DFT results

B3LYP-D4/C-PCM gives the third transition state in the aqueous cleavage of the B-O bond of B(OH)2-OSi(OH)3 (a cluster model of borosilicate glass) by water (helped by H2SO4) (3 further explicit waters, etchant at 1 mol/L, its parts already together, associative path; at this point: B-O breaks) an internuclear distance of the scissile B–O bond to the leaving group of 1.797 Å and a modulus of the imaginary frequency ω_i of 101 1/cm.
RPBE on rev-vdW-DF2 geometries gives single Re atom on free-standing monolayer 1H-TaS2 with a single Ta vacancy (remark: the same calculation in r2SCAN+rVV10 missed its lab check) an energy change from an adatom on the pristine sheet to the most stable site of -6.57 eV.
HSE06 predicts that an O vacancy near the interface of amorphous Al2O3 on amorphous In3GaZn2O8 (6.7 Å into the amorphous In3GaZn2O8 from interface 2, total charge 0, reaction: the O vacancy + H2 → 2 H on its cations) (remark: one path at one site in one model; an end point may not be fully relaxed; may include a change elsewhere in the stack; the path dips below its end; not checked against measurements) has an energy change from the isolated neutral site and gaseous H2 to the final state of 1.74 eV.
RPBE ΔSCF on r2SCAN+rVV10 geometries gives a surface Ru atom (bonded to 9 Ru, and to S of the adsorbate; 0.1 Å above the adsorbate-free surface's top heavy atom; one of 2 alike) beside intact adsorbed MeSH on bare (0001)-oriented ruthenium surface (θ = 0.99 nm⁻²) (remark: its lab check passed, but had no case like this; at best metastable, as a reacted form is lower) a Ru 3d5/2 binding energy (referenced to the Fermi level, calibrated to one measured line) of 279.76 eV and a Ru 3d5/2 chemical shift referenced to the substrate's own Ru 3d5/2 line of -0.23 eV.
r2SCAN ΔSCF predicts that the Si_Al–V_N pair in wurtzite AlN (charge 0, atom: N with 1 Si at 1.85 Å and 3 Al at 1.91 to 1.93 Å, 1.8 Å from the defect) (remark: such values missed their lab check) has a N 1s core-electron binding energy shift (ΔCEBE) relative to the pristine lattice of 0.28 eV, an initial-state N 1s binding-energy shift with respect to the pristine crystal of 0.53 eV and a final-state contribution to the N 1s core-level shift relative to the perfect crystal of -0.25 eV.
transition-state theory on HSE06-D3(BJ)//r2SCAN+rVV10 predicts that the reaction Si2H6(g) → Si2H5* + H* (dissociative adsorption) at the two atoms of one dimer (bare Si and bare Si) on otherwise Br-covered Si(001)-2×1 (2.36 nm² cell) (remark: r2SCAN+rVV10 missed its lab check on barriers) has a common logarithm of the barrier-crossing frequency per free site, in s⁻¹, from the gas at 1 Torr and 600 °C of 4.6, a common logarithm of the barrier-crossing frequency per free site, in s⁻¹, from the gas at 1 Torr and 800 °C of 4.1, a common logarithm of the barrier-crossing frequency per free site, in s⁻¹, from the gas at 1 Torr and 1000 °C of 3.7, a log10 of the rate constant in s⁻¹ from the adsorbed state at 400 °C of 11.2, a log10 of the rate constant in s⁻¹ from the adsorbed state at 600 °C of 11.5 and a log10 of the rate constant in s⁻¹ from the adsorbed state at 800 °C of 11.6.
a collision-limit estimate on r2SCAN-D4//PBE0-D3(BJ) gives the gas-phase reaction ZnCl2(C2H4) → ZnCl2 + C2H4 (remark: not checked against measurements; a ligand is only loosely held) a log10 of an upper bound on the high-pressure rate constant in s⁻¹ at 200 °C of 12.1 and a log10 of an upper bound on the high-pressure rate constant in s⁻¹ at 300 °C of 12.8.
ωB97M-V/SMD//B3LYP-D4 predicts that the aqueous cleavage of the Ti-N bond of Ti(NH2)3-NHTi(NH2)3 (a cluster model of a nitrogen-rich nitride of Ti) by OH⁻ (3 additional explicit water molecules, 1 M etchant, hydrolysis) (remark: this method missed its lab check; the metal has fewer neighbors than in many solids, so may react far more easily than its film; the metal may hold too few waters; ωB97M-V's barriers on metals are below measured ones; forms with a further bridge, which can be much lower, were left out) has a gas-phase electronic term ΔE‡_gas of the Gibbs energy of activation at 25 °C of 24.7 kJ/mol, an implicit solvation contribution to the free energy barrier at 25 °C of 2.5 kJ/mol, a ΔZPVE term in ΔG‡ (25 °C) of -0.1 kJ/mol, a thermal enthalpy component of the free energy barrier at 25 °C of -3.8 kJ/mol and a −TΔS‡ at 25 °C of 7.9 kJ/mol.
HSE06 gives an As_O center in monoclinic HfO2 (oxygen site having 3 hafnium neighbours, mean distance 2.08 Å, excess of spin-up over spin-down worth 1 μB at charge 0 and 0 μB at charge -1) (remark: one charge is never the lowest (negative U); the host also self-traps holes; such barriers missed their lab check, and real ones can be far lower) a Marcus barrier for hole capture in charge state -1 of 1.70 eV.
PBEsol + defect scattering theory gives off-center N_Si in tetragonal Zr2Si [I4/mcm, No. 140] (remark: not checked against measurements) an orientationally averaged specific residual resistivity (dilute limit) of 9.45 μΩ cm per at.%.
r2SCAN gives wurtzite Al0.83Sc0.17N with Ga on 50% of the cation sites (stress-free, one quasi-random Ga24Al16Sc8N48 cell) a unit-cell parameter a of 3.215 Å and a c-axis length of 5.141 Å.
RPBE + defect scattering theory gives a Cr_Ag center in cubic Ag [Fm-3m, No. 225] (remark: the functionals differ widely) a dilute-limit defect resistivity per at.% of 1.53 μΩ cm per at.%.
rev-vdW-DF2 predicts that CH3C(CH)O adsorbed on the Ni (111) facet (remark: this method missed its lab check) has an E_f [CH4(g)/H2O(g)/H2(g) reference] of 2.68 eV.
r2SCAN + T-matrix and Boltzmann transport predicts that a S_C center in cubic C [Fd-3m, No. 227] (net charge +2 per defect, number density 1 x 10^20/cm^3, scattering by free charge carriers excluded) (remark: this method missed its lab check on dopants that give free carriers) has a mean defect-induced phonon scattering rate at 4 THz of 0.15 ns⁻¹, a mean defect-induced phonon scattering rate at 6 THz of 0.84 ns⁻¹, a mean defect-induced phonon scattering rate at 8 THz of 3.3 ns⁻¹, a mean defect-induced phonon scattering rate at 12 THz of 55 ns⁻¹, a mean defect-induced phonon scattering rate at 16 THz of 140 ns⁻¹ and a mean defect-induced phonon scattering rate at 24 THz of 72 ns⁻¹.
r2SCAN ΔSCF on r2SCAN+rVV10 geometries gives a C atom (in C6H6N; bonded to N and 2 C, and to Co of the surface) of the adsorbed product of the step aniline → NHPh* + H* (aniline dissociates at a bond to H) on bare Co(0001) (coverage 1.19 per nm²) (remark: its lab check passed, but had no case like this; the product may have lower forms) a C 1s binding energy (referenced to the Fermi level, calibrated to one measured line) of 285.34 eV.
optB88-vdW//r2SCAN+rVV10 predicts that H2O adsorbed on a full inhibitor layer of hexafluoroacetylacetone (enol) (bound by Hhfac → C5HO2F6* + ½ H2; 2.7 per nm²) on Cu (111), bare (1.48 nm² supercell) (remark: r2SCAN+rVV10 missed its lab check on layers' densities and losses; includes a rearrangement of the surface) has a molecular adsorption energy, E(surface + molecule) − E(surface) − E(molecule) of -0.53 eV.
LC-ωPBE-D3(BJ)/SMD//B3LYP-D4 predicts that neutral aqueous hydrolysis of Si(GeH3)2(OH)–GeH3 (a cluster mimicking SiGe) at the Si–Ge bond (associative reaction in pure water with 3 more waters included explicitly) (remark: this method missed its lab check) has a Gibbs energy change ΔG for forming the prereaction complex from the separated reactants at 25 °C of 9.9 kJ/mol, a Gibbs free energy of the first intermediate (adduct) relative to the separated reactants at 25 °C of 89.8 kJ/mol, a ΔG‡(TS2, H transfer) measured from the separated reactants at 25 °C of 100.5 kJ/mol, a ΔG(separated reactants → adduct Int2) at 25 °C of 96.1 kJ/mol, a free energy of the third transition state (Si-Ge bond breaking with hydrogen transfer) with respect to the isolated reactants at 25 °C of 100.5 kJ/mol and a ΔG(INT3) vs. separated reactants (bond broken, new group on the center, 25 °C) of 85.0 kJ/mol.
r2SCAN predicts that tetragonal SnO2 (P42/mnm) doped with 8.6×10²⁰ cm⁻³ W (3.12% of the Sn sites) (periodic dopants in the neutral charge state, lattice vectors of the r2SCAN-relaxed undoped host) (remark: not checked against measurements) has an average relative lattice constant change expected on relaxing the supercell of 0.130 %, an eigenstrain along the c axis of 0.297 %, an eigenstrain perpendicular to the c axis of 0.046 %, a dopant lattice expansion coefficient β = (Δa/a)/N of 1.50 Å3 and a theoretical bandgap shift caused solely by the dopants' lattice strain of -0.052 eV.
ωB97M-V//ωB97X-D3(BJ) predicts that the gas-phase abstraction Ru(PhEt)(chd) + CH3 → Ru(cyclo[CH2CHCHCHCHCH])(PhEt) + CH4 (PhEt: ethylbenzene, chd: 1,3-cyclohexadiene) (remark: this method missed its lab check on transition metals' reaction enthalpies) has a ΔH_r(T = 298 K) of -84.0 kJ/mol, a free enthalpy of reaction Δ_rG at 100 °C and 1 bar of -85.2 kJ/mol, a free enthalpy of reaction Δ_rG at 200 °C and 1 bar of -85.4 kJ/mol, a free enthalpy of reaction Δ_rG at 300 °C and 1 bar of -85.4 kJ/mol and a free enthalpy of reaction Δ_rG at 400 °C and 1 bar of -85.4 kJ/mol.
r2SCAN predicts that Si at the Ir/β-Si3N4 coincidence phase boundary, (111) plane of Ir against (0001) plane of β-Si3N4 (area per solute 1.60 nm², supercell with 25:3 surface cells, rotation angle 30°, in-plane strains in Si3N4 of 3.2% and 3.2%) (remark: not checked against measurements; an idealized interface, with no sites tried inside the Si3N4) has a free-surface segregation energy of a solute from a substitutional site in bulk Ir to the Ir fracture surface (negative if bound) of -0.89 eV.
PBEsol ΔSCF on r2SCAN+rVV10 geometries gives a surface O atom (bonded to H and 2 Al, and to Hf of the adsorbate; donating 2 H bonds to O; 0.2 Å above the adsorbate-free surface's top heavy atom) beside intact adsorbed Hf(OiPr)4 on hydroxylated α-Al2O3(0001), with 15.3 bridging OH per nm² (coverage 0.73 per nm²) (remark: its lab check passed, but had no case like this) an O 1s binding energy (referenced to the vacuum level of the adsorbate-free surface, calibrated to one measured line) of 535.96 eV and an O 1s chemical shift referenced to the substrate's own O 1s line of 1.62 eV.
ωB97M(2) with measured sublimation enthalpies and rev-vdW-DF2's formation energy of the solid gives the reaction TiBr4(g) + 3/2 SiH3Cl(g) → TiSi(s) + 1/2 SiHCl3(g) + 4 HBr(g) (remark: the same calculation in ωB97M-V missed its lab check) a heat of reaction at 298 K (ΔH) of 2.57 eV.
PBE0-D3(BJ) on r2SCAN+rVV10 geometries predicts that the reaction Si-H + H2 → Si-H + H2 of one molecule with one Si-H bond in hydrogenated amorphous silicon, with 10% H (modelled as H12Si108) (at one 1.49 Å bond picked as typical, with the attacked Si bonded to 1 H and 3 Si, and the leaving H to 1 Si) (remark: not checked against measurements; a learned potential made the glass; some cells of the glass have a lower form) has an E(pre-reaction complex) − E(empty glass) − E(free molecule) of 0.09 eV.
ωB97M-V//ωB97X-D3(BJ) gives the dissociation of SbHBr⁻ into SbBr and H⁻ in the gas phase (remark: not checked against measurements) a D(0 K) of 3.45 eV.
transition-state theory on r2SCAN+rVV10 predicts that the reaction OH* + aniline → NHPh* + H2O on (0001) face of 4H-SiC with a single OH on every outermost silicon (lateral cell area 0.98 nm², under 10 Pa of gas) (remark: this method missed its lab check on sticking probabilities; a higher saddle may lie on the way; an unconfirmed saddle; on the hexagonally stacked one of this polytype's two terraces; with estimated vibrations) has a log10(net TOF / s⁻¹) at 150 °C, without competing reactions of -33.7, a log10(net TOF / s⁻¹) at 250 °C, without competing reactions of -27.3, a log10(net TOF / s⁻¹) at 350 °C, without competing reactions of -22.9 and a log10(net TOF / s⁻¹) at 450 °C, without competing reactions of -19.7.
PBEsol (partly with r2SCAN force constants) + T-matrix and Boltzmann transport gives a W_Sn center in cassiterite (SnO2) (q = +2, defect density 1×10²⁰ cm⁻³, without phonon-carrier scattering, orientational average) (remark: the same calculation in r2SCAN missed its lab check on dopants that give free carriers; the defect's scattering is probably a little low; the change in the bonds probably reaches beyond the atoms calculated) a phonon thermal conductivity at 200 K of 38.9 W/(m·K), a phonon thermal conductivity at 400 K of 20.6 W/(m·K) and a phonon thermal conductivity at 600 K of 14.1 W/(m·K).
ωB97M-V/SMD//B3LYP-D4 gives the aqueous cleavage of the B-N bond of B(OH)2-NHBH2 (a cluster model of boron nitride) by HF (explicit solvation by 3 further H2O, 1 mol dm⁻³ etchant, by an associative mechanism) (remark: this method missed its lab check; in ωB97M-V/SMD it lies below a neighboring minimum, so is no barrier from that side) a free energy at 25 °C of the third activated complex (cleavage of the B-N bond) with the separated reactants taken as zero of 41.0 kJ/mol.
ωB97M-V//PBE0-D3(BJ) predicts that the gas-phase reaction RhCp(CO)(NCMe) → RhCp(CO) + MeCN (NCMe: acetonitrile) (remark: not checked against measurements; a ground state's spin is unsure) has a reaction enthalpy for bond cleavage at 298 K of 122.0 kJ/mol, a reaction Gibbs energy, Δ_rG, at T = 298 K and p = 1 bar of 79 kJ/mol, a reaction Gibbs energy, Δ_rG, at T = 500 K and p = 1 bar of 48 kJ/mol and a reaction Gibbs energy, Δ_rG, at T = 700 K and p = 1 bar of 17 kJ/mol.
optB88-vdW//r2SCAN+rVV10 gives MoF6 adsorbed on a full inhibitor layer of aniline (bound by aniline → C6H6N* + ½ H2; 4.5 per nm²) on pristine TiN(100) (1.78 nm² supercell) (remark: not checked against measurements; it binds more strongly between the inhibitors; the adsorbed precursor is ionized, so this holds only at about one per cell) a molecular adsorption energy, E(surface + molecule) − E(surface) − E(molecule) of -1.11 eV.
PBEsol + Landauer transport gives Ta at the Σ5 (310)[001] symmetric tilt grain boundary in bcc Mo (substitutional solute on the Mo site, 6.37 atoms nm⁻²) (remark: the same calculation in r2SCAN missed its lab check on pure metals' clean boundaries; the solute hardly binds there; the solute's site lies off the boundary plane; may not be converged) an excess specific resistance relative to the clean boundary of 0.182 fΩ m², a specific resistance of 0.820 fΩ m², a mean reflection coefficient for electrons of 50.9 % and a Landauer conductance per unit area of 0.6207 ×10¹⁵ S/m².
HSE06 gives polar orthorhombic (Pca21) HfO2 with Y on 3.12% of the cation sites and Nb on 3.12% of the cation sites (stress-free, one quasi-random Hf30YNbO64 cell) (remark: not checked against measurements) a bulk modulus K (VRH) of 214 GPa and an isotropic aggregate shear modulus, (G_V + G_R)/2 of 116 GPa.
harmonic transition-state theory on r2SCAN+rVV10//rev-vdW-DF2 predicts that the reaction CO* → C* + O* on Al/Ni-terminated NiAl(110) precovered with 4.3 CO per nm² (surface cell area 0.94 nm²) (remark: the same calculation in rev-vdW-DF2 missed its lab check on clean surfaces' barriers) has a log10(k_1/s⁻¹), forward step, T = 200 °C of -4.9, a log10(k_1/s⁻¹), forward step, T = 300 °C of -2.0, a log10(k_1/s⁻¹), forward step, T = 400 °C of 0.0, a lg(k_rev/s⁻¹) at 300 °C, site-normalised, unit coverages of -5.9 and a common logarithm of the reaction probability per surface collision from the gas phase at 300 °C, layer blocking not included of -5.7.